With r2SCAN+rVV10, we obtain for the etch step Cl2(g) → Cl (held as an anion, near the surface but with no covalent bond to it) + Cl (on the site's own Ge and its neighbour Si), with the surface's Ge-Si (the named bond) parted (the first reaction of Cl2 near the Ge-Si dimer bond of (*Si)2(*SiCl)GeCl) on Si0.5Ge0.5(100)-(2×1), with one Cl on each dimer atom (at a site where one Si atom starts bonded to Cl at 2.04, Ge at 2.38, Ge at 2.39, Ge at 2.46 Å, 1.22 nm² cell) (remark: one random arrangement of the alloy) a ΔE_ZPE for the barrier measured from the adsorbed state of -0.01 eV, a ZPE correction to the transition-state energy (vs. separated reactants) of 0.00 eV, a ZPE correction to E_ads before reaction of 0.01 eV and a ZPVE correction to ΔE_rxn (product relative to separated reactants) of 0.03 eV. With r2SCAN+rVV10, we obtain for the ligand transfer F* + SiCl4 → Cl* + SiFCl3, which hands Cl to a top Zn atom (originally bonded to 5 F) on (110)-oriented ZnF2 surface (1.65 nm² supercell) a ΔE_ZPE for the barrier measured from the adsorbed state of -0.02 eV, a ZPE correction to the transition-state energy (vs. separated reactants) of 0.00 eV, a ZPE correction to E_ads before reaction of 0.02 eV and a ZPVE correction to ΔE_rxn (separated products relative to separated reactants) of 0.01 eV. Calculations on the reaction H(g) + Br* → HBr(g) (abstraction by a radical) at a surface Si atom on (2×1) phase of Br-covered Si(001) (2.36 nm² supercell) with r2SCAN+rVV10 yield a ZPE(TS) − ZPE(adsorbed state) of 0.00 eV, a ZPE correction to the transition state energy, referenced to the separated reactants of 0.02 eV, a ZPE(adsorbed state before reaction) − ZPE(separated reactants) of 0.03 eV and a ZPE(separated products) − ZPE(separated reactants) of 0.13 eV. Calculations on the reaction O-H* + AlMe3 → O-AlMe2* + CH4 (first ligand exchange) on hydroxylated α-cristobalite SiO2(101) with 4.9 single silanols per nm² (1.63 nm² supercell) with r2SCAN+rVV10 yield a ZPE(TS) − ZPE(adsorbed state) of -0.11 eV, a ZPE correction to the transition state energy, referenced to the separated reactants of -0.02 eV, a ZPE(adsorbed state before reaction) − ZPE(separated reactants) of 0.09 eV and a ZPE(separated products) − ZPE(separated reactants) of 0.06 eV. Calculations on the etch step *Mo + *OH + HCl(g) → *Mo-Cl + H2O(g) (HCl turning OH into H2O; once the site has reacted with 1 HCl) on Mo(110), with half a layer of O in threefold hollows (2×1) (1.12 nm² supercell) with r2SCAN+rVV10 yield a ΔE_ZPE for the barrier measured from the adsorbed state of -0.02 eV, a ZPE correction to the transition-state energy (vs. separated reactants) of 0.03 eV, a ZPE correction to E_ads before reaction of 0.05 eV and a ZPVE correction to ΔE_rxn (separated products relative to separated reactants) of 0.05 eV. Calculations on the reaction SiH3* + H* → SiH2* + H2(g) (elimination from an adsorbed fragment; the group's H leaves with the other site's H, and its Si atom bonds to that site) at two neighbouring atoms of a step's edge (C-SiH3 and C-H) on otherwise H-terminated 4H-SiC(0001) with bilayer steps (2.62 nm² supercell) with r2SCAN+rVV10 yield a zero-point contribution to the forward activation energy, from the start of the path of -0.15 eV and a difference in zero-point energy between the separated products and the reactant state (products minus reactant) of -0.25 eV. With r2SCAN+rVV10, we obtain for the ligand transfer F* + BCl3 → Cl* + BFCl2, which hands Cl to a top Zr atom (originally bonded to 5 F and 3 O) on ZrO2(-111) (monoclinic, fluorinated surface, 18.0 F/nm²) (1.33 nm² supercell) (remark: the starting site has a lower form; the surface is metastable, as it has a lower form) a ΔE_ZPE for the barrier measured from the adsorbed state of -0.01 eV, a ZPE correction to the transition-state energy (vs. separated reactants) of 0.00 eV, a ZPE correction to E_ads before reaction of 0.01 eV and a ZPVE correction to ΔE_rxn (separated products relative to separated reactants) of 0.02 eV. Calculations on the etch step SOCl2(g) → Cl (on 1 Ti) + SOCl (on 1 O and 1 Ti) (SOCl2 breaking its S-Cl bond) on pristine (101) facet of anatase TiO2 (cell area 1.16 nm²) with r2SCAN+rVV10 yield a zero-point vibrational energy (ZPVE) correction to the barrier height from the adsorbed state of -0.02 eV, a zero-point energy correction to the TS energy with respect to the isolated reactants of 0.01 eV, a ΔE_ZPE of adsorption into the pre-reaction state of 0.03 eV and a ZPE correction to ΔE_rxn (product relative to separated reactants) of 0.03 eV. Calculations on the ligand transfer F* + Hhfac → hfac* + HF, which hands hfac to a top Al atom (originally bonded to 6 F) on 6-fold site of α-AlF3(01-12) (1.92 nm² supercell) with r2SCAN+rVV10 yield a ΔE_ZPE for the barrier measured from the adsorbed state of -0.08 eV, a ZPE correction to the transition-state energy (vs. separated reactants) of -0.06 eV, a ZPE correction to E_ads before reaction of 0.01 eV and a ZPVE correction to ΔE_rxn (separated products relative to separated reactants) of -0.11 eV. With r2SCAN+rVV10, we obtain for the reaction AlMe2* → AlMe* + Me* (further dissociation; following AlMe3 → AlMe2* + Me*; the grafted Al is bonded to three Rh of the surface) on Rh(111) surface, no adsorbates or surface termination groups (0.99 nm² supercell) (remark: r2SCAN+rVV10's magnetism here may be an artefact) a ZPE correction to the barrier of -0.02 eV and a change in zero-point energy on reaction of -0.02 eV. Calculations on the ligand transfer F* + Ga(NMe2)3 → NMe2* + GaF(NMe2)2, which hands NMe2 to a top Hf atom (originally bonded to 5 F and 1 O) on amorphous HfO2 with 6.7 F per nm² (1.19 nm² cell) with r2SCAN+rVV10 (remark: one patch of a glass that a learned potential made; the surface is metastable, as it has a lower form) yield a ΔE_ZPE for the barrier measured from the adsorbed state of -0.05 eV, a ZPE correction to the transition-state energy (vs. separated reactants) of 0.02 eV and a ZPE correction to E_ads before reaction of 0.07 eV. With r2SCAN+rVV10, we obtain for the etch step SF6(g) → 3 F (each on 1 Al) + SF3 (near the surface, with no covalent bond to it), where the SF3 is held as a cation (SF6 breaking its S-F bond) on Al(111) at zero adsorbate coverage (1.10 nm² supercell) (remark: a structure isn't fully relaxed) a ΔE_ZPE for the barrier measured from the adsorbed state of -0.11 eV and a ZPE correction to the transition-state energy (vs. separated reactants) of -0.11 eV. With r2SCAN+rVV10, we obtain for the reaction Mg(C5H5)2(g) → MgC5H5* + C5H5* (dissociative adsorption; MgC5H5 goes to the Ga atom and C5H5 to the P atom) at two top atoms that surface each other across a trough (bare Ga and bare P) on GaP(110) clean surface (1.25 nm² supercell) (remark: the saddle covers only part of the step) a ZPE(TS) − ZPE(adsorbed state) of -0.01 eV and a ZPE correction to the transition state energy, referenced to the separated reactants of -0.01 eV. With r2SCAN+rVV10, we obtain for the reaction SiHCl3(g) → SiHCl2* + Cl* (dissociative adsorption; the two halves go to the two atoms of one dimer) at whichever two nearby dimer atoms give the lowest path (bare Ge and bare Ge) on clean Ge(001)-(2×1) under −1.5% biaxial strain (2.48 nm² supercell) a ZPE(TS) − ZPE(adsorbed state) of -0.02 eV, a ZPE correction to the transition state energy, referenced to the separated reactants of -0.01 eV, a ZPE(adsorbed state before reaction) − ZPE(separated reactants) of 0.01 eV and a ZPE(product) − ZPE(separated reactants) of 0.01 eV. Calculations on the reaction Hf-N-H* + AlCl3 → Hf-N-AlCl2* + HCl (next cycle's ligand exchange; following N-H* + HfCl4 → N-HfCl3* + HCl and then N-HfCl3* + NH3 → N-HfCl2(NH2)* + HCl and then N-HfCl2(NH2)* + NH3 → N-HfCl(NH2)2* + HCl and then N-HfCl(NH2)2* + NH3 → N-Hf(NH2)3* + HCl; the grafted Hf is bonded to one N and two NH2 of the surface) on β-Si3N4(0001) with mixed NH2 (6.0 per nm²) and NH (6.0 per nm²) termination (1.50 nm² supercell) with r2SCAN+rVV10 (remark: the saddle may be that of another motion) yield a ZPE(TS) − ZPE(adsorbed state) of -0.08 eV and a ZPE correction to the transition state energy, referenced to the separated reactants of -0.05 eV. With r2SCAN+rVV10, we obtain for the reaction SiH4(g) + H* → SiH3* + H2(g) (exchange with a surface group; the molecule's H atom bonds to the surface group's H atom, and the rest of the molecule stays on the surface) at a surface N atom on hydrogen-covered AlN(000-1) (H coverage of 3/4 monolayer, surface supercell of 1.00 nm²) a ZPE(TS) − ZPE(adsorbed state) of -0.12 eV, a ZPE correction to the transition state energy, referenced to the separated reactants of -0.07 eV, a ZPE(adsorbed state before reaction) − ZPE(separated reactants) of 0.05 eV and a ZPE(separated products) − ZPE(separated reactants) of -0.15 eV.